First-principles data

Within r2SCAN, cleavage fracture on a (111) plane decorated with Al_Si substitutional defects in Si (elemental silicon) (space group Fd-3m, no. 227) (Al areal density 1.95 nm⁻², i.e. 1 per 4 in-plane primitive cells, uncharged cell, interlayer spacing 2.36 Å at the cut) is found to have a decohesion energy without relaxation at a separation of 2.2 Å beyond the equilibrium interplanar spacing of 2.888 J/m² and a rigid separation energy in the large-separation limit of 3.033 J/m². Cleavage fracture on a (111) plane decorated with Ni_Cu substitutional defects in Cu (copper) (space group Fm-3m, no. 225) (Ni areal density 4.52 nm⁻², i.e. 1 per 4 in-plane primitive cells, uncharged cell, interlayer spacing 2.06 Å at the cut) was studied in r2SCAN, where its decohesion energy without relaxation at a separation of 0.25 Å beyond the equilibrium interplanar spacing equals 0.307 J/m², its decohesion energy without relaxation at a separation of 0.45 Å beyond the equilibrium interplanar spacing equals 0.764 J/m², its decohesion energy without relaxation at a separation of 0.65 Å beyond the equilibrium interplanar spacing equals 1.239 J/m², its decohesion energy without relaxation at a separation of 0.9 Å beyond the equilibrium interplanar spacing equals 1.762 J/m², its decohesion energy without relaxation at a separation of 1.4 Å beyond the equilibrium interplanar spacing equals 2.496 J/m² and its decohesion energy without relaxation at a separation of 2.2 Å beyond the equilibrium interplanar spacing equals 3.057 J/m².